Relaxed structures from a DFT study of Ge on Ga's site at the As core of the Lomer edge dislocation in GaAs (F-43m)

They can include metastable forms and reference structures, such as a clean host or a free molecule. Learned potentials proposed many of the starting structures, and made any amorphous part.

The defect in the dipole's cell (As280Ga279Ge, charge +1), relaxed in r2SCAN:
560
Lattice="19.9079 -20.1493 -2.0116 19.9108 20.1493 1.9971 0 0 16.0337" pbc="T T T"
Ga 19.966 -17.968 0.011
As 22.061 -16.562 0.005
As 18.068 -16.511 0
Ga 24.428 -12.283 -0.008
Ga 20.439 -12.239 0.001
Ga 16.547 -12.143 -0.007
Ga 12.63 -11.978 -0.005
As 26.508 -10.888 -0.012
As 18.529 -10.752 -0.007
As 22.453 -10.81 -0.009
As 10.615 -10.673 -0.005
As 14.639 -10.681 -0.008
Ga 8.635 -6.676 -0.003
Ga 12.599 -6.674 -0.005
Ga 16.498 -6.563 -0.006
Ga 20.366 -6.473 -0.008
Ga 24.374 -6.468 -0.01
Ga 28.461 -6.383 -0.011
Ga 32.573 -6.385 -0.011
As 10.616 -5.362 -0.004
As 6.729 -5.224 -0.003
As 14.504 -5.224 -0.005
As 18.355 -5.037 -0.007
As 22.317 -5.027 -0.009
As 26.353 -4.976 -0.01
As 34.688 -4.982 -0.01
As 30.518 -4.86 -0.011
Ga 9.406 -1.241 -0.005
Ga 11.839 -1.241 -0.003
Ga 5.572 -0.829 0
Ga 15.682 -0.823 -0.007
Ga 1.577 -0.747 -0.013
Ga 19.693 -0.742 -0.007
Ga 23.727 -0.698 -0.009
Ga 37.28 -0.719 -0.026
Ga 27.815 -0.622 -0.01
Ga 33.205 -0.633 -0.01
As 19.56 -19.404 1.992
Ga 18.291 -15.087 2.005
Ga 22.264 -15.129 2.007
As 20.329 -13.67 1.998
As 24.352 -13.735 1.997
As 16.474 -13.518 1.999
Ga 18.529 -9.357 1.998
Ga 22.453 -9.363 1.996
Ga 26.496 -9.395 1.993
Ga 10.616 -9.331 2
Ga 14.628 -9.333 1.997
As 8.607 -8.017 2.001
As 12.625 -8.018 1.998
As 16.577 -7.932 1.998
As 20.47 -7.898 1.996
As 24.463 -7.929 1.994
As 28.508 -7.879 1.993
Ga 10.618 -4.03 2
Ga 6.85 -3.865 2.002
Ga 14.389 -3.864 1.999
Ga 18.161 -3.625 1.997
Ga 22.129 -3.595 1.996
Ga 26.216 -3.521 1.994
Ga 34.82 -3.524 1.991
Ga 30.51 -3.368 1.994
As 8.794 -2.511 2
As 12.442 -2.514 2.001
As 5.126 -2.213 2.004
As 16.112 -2.215 1.998
As 20.049 -2.148 1.997
As 24.057 -2.118 1.995
As 36.995 -2.119 1.993
As 28.218 -2.025 1.994
As 32.818 -2.03 1.995
Ga 8.195 1.909 2.004
Ga 13.056 1.906 1.999
Ga 4.072 2.099 2.013
Ga 17.182 2.097 1.997
Ga 21.192 2.146 1.996
Ga 25.128 2.206 1.996
Ga 35.915 2.205 1.998
Ga 28.79 2.682 1.994
Ga 32.255 2.681 1.995
As 10.619 3.105 2.001
As 6.249 3.467 2.005
As 14.995 3.466 1.999
As 19.098 3.584 1.997
As 23.068 3.637 1.996
As 26.768 3.933 1.994
As 34.278 3.933 1.994
As 30.524 4.278 1.993
Ga 8.599 7.716 2.001
Ga 12.633 7.715 2
Ga 16.711 7.863 1.998
Ga 20.703 7.899 1.997
Ga 24.597 8.008 1.995
Ga 28.51 8.171 1.994
As 10.615 9.24 2
As 14.629 9.263 1.999
As 18.689 9.336 1.998
As 22.61 9.396 1.996
As 26.503 9.472 1.994
Ga 24.647 13.585 1.995
Ga 16.762 13.675 1.998
Ga 20.777 13.67 1.997
As 18.824 15.119 1.998
As 22.788 15.113 1.997
Ga 19.954 -17.994 4.001
As 22.05 -16.565 4
As 18.072 -16.512 4.001
Ga 24.434 -12.277 3.999
Ga 20.44 -12.242 4.001
Ga 16.543 -12.137 4.002
Ga 12.629 -11.977 4.003
As 26.512 -10.884 3.998
As 18.53 -10.752 4.002
As 22.454 -10.81 3.999
As 10.614 -10.673 4.004
As 14.636 -10.677 4.003
Ga 8.635 -6.676 4.005
Ga 12.6 -6.676 4.003
Ga 16.497 -6.563 4.002
Ga 20.367 -6.474 4
Ga 24.375 -6.468 3.999
Ga 28.462 -6.382 3.998
Ga 32.577 -6.381 3.997
As 10.617 -5.363 4.004
As 6.729 -5.224 4.005
As 14.504 -5.225 4.003
As 18.355 -5.037 4.001
As 22.317 -5.027 4
As 26.354 -4.976 3.998
As 34.692 -4.976 3.997
As 30.519 -4.859 3.998
Ga 9.405 -1.24 4.004
Ga 11.838 -1.24 4.005
Ga 5.565 -0.822 4.008
Ga 15.681 -0.823 4.002
Ga 1.551 -0.737 4.009
Ga 19.692 -0.742 4.001
Ga 23.726 -0.698 4
Ga 37.321 -0.695 3.996
Ga 27.814 -0.622 3.998
Ga 33.221 -0.624 3.997
As 7.757 0.53 4.007
As 13.485 0.527 4.003
As 3.686 0.695 4.011
As 17.556 0.694 4.001
As 21.586 0.745 4
As 25.622 0.817 4
As 35.425 0.815 3.997
As 29.279 1.343 3.998
As 31.765 1.344 3.998
Ga 10.62 4.631 4.005
Ga 6.408 4.912 4.009
Ga 14.833 4.908 4.003
Ga 18.885 5.007 4.001
Ga 22.851 5.053 4.001
Ga 26.678 5.306 3.999
Ga 34.369 5.308 3.998
Ga 30.523 5.579 3.998
As 8.584 6.213 4.005
As 12.652 6.212 4.004
As 16.796 6.411 4.003
As 20.813 6.477 4.001
As 24.664 6.631 3.999
As 28.514 6.838 3.998
As 32.533 6.838 3.996
Ga 10.613 10.744 4.005
Ga 14.64 10.753 4.003
Ga 18.688 10.781 4.002
Ga 22.613 10.789 4
Ga 26.515 10.817 3.999
As 16.678 12.219 4.003
As 24.563 12.218 3.999
As 12.627 12.27 4.005
As 20.671 12.25 4.002
Ga 22.984 16.532 3.996
Ga 19.015 16.551 3.999
As 21.09 18.016 3.996
As 19.56 -19.404 6.011
Ga 18.291 -15.087 5.997
Ga 22.264 -15.129 5.993
As 20.329 -13.67 6.002
As 24.352 -13.735 6.001
As 16.474 -13.518 6.006
Ga 18.529 -9.356 6.005
Ga 22.453 -9.363 6.002
Ga 26.497 -9.395 6.003
Ga 10.615 -9.331 6.009
Ga 14.627 -9.333 6.008
As 8.606 -8.016 6.01
As 12.624 -8.017 6.009
As 16.577 -7.932 6.007
As 20.47 -7.898 6.005
As 24.463 -7.929 6.003
As 28.508 -7.879 6.003
Ga 10.618 -4.03 6.008
Ga 6.85 -3.864 6.009
Ga 14.389 -3.864 6.008
Ga 18.161 -3.625 6.005
Ga 22.129 -3.595 6.004
Ga 26.216 -3.521 6.002
Ga 34.826 -3.52 6
Ga 30.514 -3.365 6.001
As 8.794 -2.512 6.008
As 12.442 -2.514 6.009
As 5.126 -2.212 6.011
As 16.112 -2.215 6.006
As 20.049 -2.148 6.005
As 24.057 -2.118 6.004
As 36.994 -2.116 5.999
As 28.219 -2.024 6.002
As 32.822 -2.027 6
Ga 8.194 1.911 6.01
Ga 13.055 1.907 6.007
Ga 4.065 2.103 6.012
Ga 17.182 2.097 6.005
Ga 21.192 2.146 6.004
Ga 25.127 2.206 6.004
Ga 35.919 2.208 5.998
Ga 28.789 2.682 6.002
Ga 32.255 2.682 6.001
As 10.619 3.105 6.009
As 6.247 3.467 6.01
As 14.995 3.466 6.007
As 19.098 3.584 6.006
As 23.068 3.637 6.005
As 26.768 3.933 6.002
As 34.279 3.933 6
As 30.523 4.278 6.001
Ga 8.601 7.718 6.009
Ga 12.634 7.716 6.008
Ga 16.711 7.864 6.007
Ga 20.703 7.899 6.005
Ga 24.596 8.008 6.004
Ga 28.509 8.172 6.003
As 10.617 9.241 6.009
As 14.631 9.264 6.008
As 18.689 9.337 6.007
As 22.61 9.397 6.004
As 26.502 9.473 6.004
Ga 24.644 13.589 6.001
Ga 16.764 13.68 6.007
Ga 20.776 13.675 6.005
As 18.825 15.125 6.006
As 22.786 15.12 6.002
Ga 19.966 -17.968 7.991
As 22.061 -16.562 7.995
As 18.068 -16.511 8.001
Ga 24.428 -12.283 8.006
Ga 20.439 -12.239 8
Ga 16.547 -12.142 8.011
Ga 12.63 -11.977 8.011
As 26.508 -10.887 8.008
As 18.529 -10.752 8.01
As 22.453 -10.81 8.008
As 10.615 -10.673 8.013
As 14.639 -10.681 8.013
Ga 8.635 -6.675 8.014
Ga 12.599 -6.674 8.012
Ga 16.498 -6.563 8.011
Ga 20.367 -6.473 8.008
Ga 24.375 -6.468 8.007
Ga 28.462 -6.381 8.006
Ga 32.577 -6.38 8.005
As 10.616 -5.362 8.013
As 6.729 -5.223 8.014
As 14.504 -5.224 8.012
As 18.355 -5.037 8.009
As 22.317 -5.027 8.008
As 26.354 -4.976 8.006
As 34.692 -4.976 8.004
As 30.52 -4.858 8.005
Ga 9.405 -1.24 8.012
Ga 11.838 -1.24 8.013
Ga 5.565 -0.822 8.014
Ga 15.681 -0.823 8.01
Ga 1.551 -0.737 8.015
Ga 19.692 -0.742 8.009
Ga 23.726 -0.698 8.008
Ga 37.321 -0.695 8.002
Ga 27.814 -0.622 8.006
Ga 33.221 -0.624 8.003
As 7.757 0.53 8.014
As 13.485 0.527 8.011
As 3.686 0.695 8.013
As 17.556 0.694 8.009
As 21.586 0.745 8.008
As 25.622 0.817 8.008
As 35.425 0.815 8
As 29.279 1.343 8.006
As 31.765 1.344 8.004
Ga 10.62 4.631 8.012
Ga 6.408 4.912 8.012
Ga 14.833 4.908 8.011
Ga 18.885 5.007 8.01
Ga 22.851 5.053 8.009
Ga 26.678 5.306 8.007
Ga 34.369 5.308 8.002
Ga 30.523 5.579 8.005
As 8.584 6.213 8.013
As 12.653 6.211 8.012
As 16.796 6.411 8.011
As 20.813 6.477 8.009
As 24.664 6.631 8.007
As 28.514 6.838 8.006
As 32.533 6.838 8.004
Ga 10.614 10.745 8.013
Ga 14.641 10.754 8.012
Ga 18.689 10.782 8.011
Ga 22.612 10.791 8.008
Ga 26.513 10.819 8.008
As 16.678 12.221 8.011
As 24.561 12.223 8.008
As 12.629 12.273 8.013
As 20.671 12.253 8.01
Ga 22.987 16.528 8.009
Ga 19.015 16.555 8.01
As 21.097 18.007 8.009
As 19.572 -19.403 10.006
Ga 18.301 -15.086 9.988
Ga 22.247 -15.129 9.982
As 20.326 -13.662 10.011
As 24.344 -13.743 10.016
As 16.475 -13.524 10.02
Ga 18.529 -9.355 10.013
Ga 22.452 -9.362 10.011
Ga 26.496 -9.395 10.011
Ga 10.616 -9.331 10.017
Ga 14.627 -9.332 10.015
As 8.606 -8.017 10.018
As 12.624 -8.016 10.016
As 16.577 -7.932 10.015
As 20.47 -7.897 10.013
As 24.462 -7.929 10.011
As 28.508 -7.879 10.01
Ga 10.618 -4.03 10.017
Ga 6.85 -3.865 10.017
Ga 14.389 -3.864 10.016
Ga 18.161 -3.624 10.013
Ga 22.129 -3.595 10.012
Ga 26.216 -3.521 10.011
Ga 34.82 -3.523 10.01
Ga 30.51 -3.367 10.009
As 8.794 -2.51 10.017
As 12.442 -2.514 10.017
As 5.126 -2.212 10.018
As 16.112 -2.214 10.014
As 20.049 -2.148 10.013
As 24.057 -2.117 10.012
As 36.995 -2.118 10.005
As 28.218 -2.025 10.01
As 32.818 -2.03 10.005
Ga 8.196 1.909 10.016
Ga 13.056 1.906 10.015
Ga 4.072 2.099 10.011
Ga 17.182 2.097 10.014
Ga 21.192 2.145 10.013
Ga 25.128 2.206 10.012
Ga 35.915 2.205 9.999
Ga 28.79 2.682 10.01
Ga 32.255 2.681 10.006
As 10.619 3.105 10.017
As 6.249 3.467 10.016
As 14.995 3.466 10.015
As 19.098 3.584 10.014
As 23.068 3.637 10.013
As 26.768 3.933 10.011
As 34.278 3.933 10.006
As 30.524 4.278 10.009
Ga 8.599 7.716 10.018
Ga 12.633 7.715 10.016
Ga 16.711 7.864 10.015
Ga 20.703 7.899 10.013
Ga 24.596 8.008 10.012
Ga 28.51 8.172 10.01
As 10.615 9.24 10.017
As 14.63 9.264 10.016
As 18.689 9.337 10.015
As 22.61 9.397 10.012
As 26.502 9.473 10.011
Ga 24.644 13.59 10.013
Ga 16.764 13.68 10.016
Ga 20.776 13.675 10.015
As 18.825 15.125 10.015
As 22.785 15.12 10.016
Ge 19.936 -18 12.018
As 22.047 -16.566 12.017
As 18.053 -16.514 12.017
Ga 24.428 -12.281 12.016
Ga 20.439 -12.237 12.017
Ga 16.545 -12.137 12.019
Ga 12.63 -11.977 12.02
As 26.508 -10.887 12.015
As 18.529 -10.75 12.018
As 22.453 -10.809 12.016
As 10.615 -10.673 12.021
As 14.637 -10.678 12.019
Ga 8.635 -6.675 12.022
Ga 12.599 -6.674 12.02
Ga 16.498 -6.562 12.019
Ga 20.366 -6.473 12.017
Ga 24.374 -6.468 12.015
Ga 28.46 -6.383 12.014
Ga 32.573 -6.385 12.012
As 10.616 -5.362 12.021
As 6.729 -5.224 12.022
As 14.504 -5.224 12.02
As 18.355 -5.037 12.018
As 22.317 -5.026 12.017
As 26.353 -4.976 12.015
As 34.688 -4.982 12.01
As 30.518 -4.86 12.013
Ga 9.406 -1.24 12.021
Ga 11.839 -1.24 12.021
Ga 5.572 -0.829 12.023
Ga 15.682 -0.823 12.019
Ga 1.577 -0.746 12.037
Ga 19.693 -0.742 12.018
Ga 23.727 -0.698 12.016
Ga 37.281 -0.718 12.024
Ga 27.815 -0.622 12.015
Ga 33.205 -0.633 12.011
As 7.758 0.529 12.021
As 13.485 0.527 12.019
As 3.694 0.693 12.017
As 17.556 0.695 12.018
As 21.587 0.745 12.017
As 25.623 0.817 12.017
As 35.41 0.813 12.001
As 29.279 1.344 12.014
As 31.765 1.345 12.012
Ga 10.617 4.63 12.021
Ga 6.404 4.907 12.021
Ga 14.832 4.908 12.02
Ga 18.885 5.007 12.018
Ga 22.851 5.053 12.017
Ga 26.679 5.306 12.015
Ga 34.368 5.306 12.008
Ga 30.524 5.578 12.013
As 8.579 6.211 12.023
As 12.65 6.211 12.021
As 16.795 6.411 12.019
As 20.814 6.476 12.018
As 24.665 6.631 12.016
As 28.515 6.838 12.015
As 32.534 6.838 12.013
Ga 10.613 10.744 12.021
Ga 14.64 10.753 12.02
Ga 18.688 10.781 12.019
Ga 22.613 10.789 12.016
Ga 26.515 10.817 12.015
As 16.677 12.219 12.019
As 24.563 12.218 12.015
As 12.627 12.27 12.02
As 20.671 12.25 12.017
Ga 22.984 16.532 12.022
Ga 19.015 16.551 12.021
As 21.09 18.016 12.023
As 19.571 -19.404 14.03
Ga 18.301 -15.086 14.047
As 20.326 -13.662 14.023
As 24.344 -13.743 14.016
As 16.476 -13.524 14.018
Ga 18.529 -9.356 14.024
Ga 22.452 -9.362 14.021
Ga 26.495 -9.395 14.019
Ga 10.616 -9.331 14.025
Ga 14.627 -9.332 14.024
As 8.606 -8.017 14.026
As 12.624 -8.016 14.024
As 16.577 -7.932 14.023
As 20.469 -7.897 14.021
As 24.462 -7.929 14.019
As 28.507 -7.879 14.018
Ga 10.619 -4.03 14.025
Ga 6.851 -3.867 14.026
Ga 14.389 -3.864 14.025
Ga 18.161 -3.624 14.022
Ga 22.129 -3.595 14.021
Ga 26.215 -3.521 14.019
Ga 34.806 -3.537 14.017
Ga 30.507 -3.37 14.018
As 8.794 -2.512 14.025
As 12.442 -2.514 14.026
As 5.128 -2.213 14.028
As 16.112 -2.214 14.023
As 20.049 -2.148 14.022
As 24.057 -2.117 14.021
As 36.982 -2.14 14.016
As 28.218 -2.025 14.019
As 32.813 -2.032 14.017
Ga 8.186 1.906 14.027
Ga 13.055 1.905 14.024
Ga 4.066 2.071 14.029
Ga 17.182 2.097 14.022
Ga 21.193 2.146 14.021
Ga 25.13 2.206 14.021
Ga 35.889 2.172 14.015
Ga 28.794 2.683 14.018
Ga 32.262 2.679 14.017
As 10.613 3.105 14.025
As 6.231 3.466 14.027
As 14.994 3.466 14.024
As 19.099 3.584 14.022
As 23.07 3.637 14.021
As 26.771 3.933 14.019
As 34.288 3.936 14.017
As 30.531 4.278 14.018
Ga 8.598 7.716 14.026
Ga 12.632 7.715 14.025
Ga 16.71 7.863 14.023
Ga 20.703 7.899 14.022
Ga 24.597 8.008 14.02
Ga 28.51 8.172 14.019
As 10.614 9.24 14.025
As 14.629 9.263 14.024
As 18.688 9.336 14.023
As 22.61 9.396 14.02
As 26.502 9.472 14.02
Ga 24.647 13.585 14.019
Ga 16.762 13.675 14.024
Ga 20.777 13.67 14.022
As 18.824 15.119 14.022
As 22.788 15.113 14.021
Ga 22.247 -15.129 14.052
As 7.758 0.529 16.033
As 13.485 0.527 16.028
As 3.693 0.693 16.041
As 17.556 0.695 16.026
As 21.587 0.745 16.026
As 25.623 0.817 16.025
As 35.41 0.814 16.029
As 29.279 1.343 16.023
As 31.765 1.345 16.023
Ga 10.617 4.63 16.03
Ga 6.404 4.907 16.034
Ga 14.832 4.908 16.028
Ga 18.885 5.007 16.027
Ga 22.851 5.053 16.026
Ga 26.679 5.306 16.024
Ga 34.368 5.306 16.026
Ga 30.525 5.578 16.023
As 8.579 6.211 16.03
As 12.65 6.211 16.029
As 16.795 6.411 16.028
As 20.814 6.476 16.026
As 24.665 6.631 16.024
As 28.516 6.837 16.023
As 32.535 6.837 16.021
Ga 10.612 10.743 16.03
Ga 14.639 10.752 16.029
Ga 18.688 10.779 16.027
Ga 22.613 10.788 16.025
Ga 26.515 10.817 16.024
As 16.677 12.217 16.028
As 20.671 12.249 16.026
As 24.563 12.218 16.024
As 12.626 12.27 16.029
Ga 19.014 16.543 16.027
Ga 22.993 16.52 16.026
As 21.099 17.998 16.026
